Computed values

Crystal; Symmetry; Functional; Result
CTaV; P3m1; MACE-MPA-0 (machine-learned potential); "G_Hill 103.0 GPa; E_VRH 271.4 GPa; elastic tensor component C11 412.3 GPa; elastic tensor component C12 141.1 GPa; elastic tensor component C13 168.6 GPa; elastic tensor component C33 454.5 GPa"
Al3As8Ga2In3; Pm; PET-OMAD-S (machine-learned potential); "G_Hill 30.00 GPa; E_VRH 77.25 GPa; highest zone-center phonon frequency of the computed cell 342.9 cm^-1; enthalpy of mixing ΔH_mix from the Amm2 end members In3Ga5As8 and In3Al5As8 0.260 meV/atom"
Cd2Mg2Se3Te; C2; PET-OMat-S (machine-learned potential); "G_Hill 15.15 GPa; E_VRH 40.57 GPa; highest zone-center phonon frequency of the computed cell 272.7 cm^-1; enthalpy of mixing ΔH_mix from the I-42d end members MgCdTe2 and MgCdSe2 8.131 meV/atom; ν_VRH 0.339; polycrystalline longitudinal elastic wave velocity v_l 3.754 km/s"
Co3Ni2Si10; R-3m; PET-OMat-S (machine-learned potential); "G_Hill 57.60 GPa; E_VRH 154.1 GPa; elastic tensor component C11 243.1 GPa; elastic tensor component C12 120.8 GPa; elastic tensor component C13 111.3 GPa; elastic tensor component C33 248.4 GPa"